DFT results

Within r2SCAN+rVV10, an isolated sheet of TaMoTe₄ is found to have a calculated E_gap of 0.00 eV.
Within HSE06@PBE, ordered AlP₀.₈₇₅As₀.₁₂₅ (No. 8) (+1% biaxial strain in the (010) plane) is found to have a calculated E_gap of 1.16 eV.
hexagonal boron nitride (-2.4% biaxial strain in the (0001) plane) was studied in DFT-LDA, where its calculated E_gap equals 3.55 eV. Measurements on unstrained BN (hexagonal, P63/mmc) find a band gap of 5.95 eV (single crystal, direct).
iron phosphate (FePO₄) (No. 63) (-1% biaxial strain in the (001) plane) was studied in GGA-PBE, where its calculated E_gap equals 0.00 eV.
In4Se3S (P3m1) was studied in r2SCAN+rVV10, where its calculated E_gap equals 0.91 eV.
Within LAK, Se (P3121) is found to have a calculated E_gap of 0.87 eV. When it is measured, the band gap is 1.84 eV (gray, helical chains).
Within GFN1-xTB (tight binding), AlB₃N₄ (No. 25) (at 4 GPa) is found to have a calculated E_gap of 0.47 eV.
KAlHf2S5O (Amm2) (on the lattice of RbAlHf2S5O) was studied in HSE06@PBE, where its calculated E_gap equals 2.08 eV.
Within HSE06@PBE, Li₄SrSe₂Br₂ (No. 123) (+1.5% uniaxial strain along [110], other dimensions held) is found to have a calculated E_gap of 3.64 eV.
LaH₂F (No. 123) (on the lattice of YH2F) was studied in optB88-vdW, where its calculated E_gap equals 1.21 eV.
VTaCSi (No. 160) (+1% uniaxial strain along [0001]) was studied in LAK, where its calculated E_gap equals 0.00 eV.
Within GGA-PBE, Pd4Bi3Sb (P-6m2) is found to have a calculated E_gap of 0.00 eV.
Within MS2, Heusler Ni₂MnGe is found to have a calculated E_gap of 0.00 eV.
ordered Sn₀.₅Ge₀.₅O₂ (No. 14) (+1% biaxial strain in the (001) plane) was studied in HSE06@PBE, where its calculated E_gap equals 2.34 eV.
Rb₂MgZnF₆ (No. 123) was studied in PBE+D4, where its calculated E_gap equals 4.62 eV.
Within r²SCAN, Ge₅HfN₈ (No. 6) is found to have a calculated E_gap of 1.95 eV.
Within TPSS, GaAl3Sb4 (P-4m2) (at 4 GPa) is found to have a calculated E_gap of 0.95 eV.
Within GGA-PBEsol, MnBi (P63/mmc) (at 3 GPa) is found to have a calculated E_gap of 0.00 eV. Experiment gives MnBi (low-temperature phase, NiAs type, P63/mmc) at ambient pressure a band gap of 0 eV (metallic, no gap).
Sc₂AlN₃ (No. 139) was studied in GGA-PBE, where its calculated E_gap equals 0.32 eV.
Within DFT-LDA, copper gallium oxide (CuGaO₂) (No. 99) is found to have a calculated E_gap of 0.00 eV. As measured, CuGaO2 (delafossite) has an optical gap of 3.6 eV (direct absorption edge).
SnPbTeSe (No. 1) was studied in r²SCAN, where its calculated E_gap equals 0.16 eV.
Within GW (G0W0 from LDA), HfZrO4 (P-4m2) (+3% uniaxial strain along [001], other dimensions held) is found to have a calculated E_gap of 6.12 eV.
Within PBE0@PBE, BaPbZr₂O₆ (No. 25) (-1.6% uniaxial strain along [001]) is found to have a calculated E_gap of 5.55 eV.
Within GGA-PBE, MnAlO₃ (No. 2) (+2.4% biaxial strain in the (001) plane, other dimensions held) is found to have a calculated E_gap of 1.30 eV.